First-principles data

Crystal	Space group	Functional	Cell volume per atom [A^3/atom]
ordered ZnS0.5Te0.5	P3m1	r2SCAN	23.9